Crystal  System  Theory  Remark  Result
gaseous GaMe2(Me-amd)  name: (N,N'-dimethylacetamidinato)dimethylgallium  PBE0-D3(BJ)//ωB97X-D3(BJ)  not checked against measurements  vertical ionization energy 7.56 eV; adiabatic IE 7.25 eV
the 180° domain wall on (010) in polar orthorhombic (Pca21) ZrO2  with the tetragonal pattern kept and the polar layers shifted by half a cell, at -2% biaxial strain across the polar axis  r2SCAN+rVV10  -  average zirconium bond length within a domain 2.143 Å; ⟨d(Zr)⟩ at the DW 2.176 Å; mean bond length about Zr atoms at the energy maximum along the wall-migration path 2.221 Å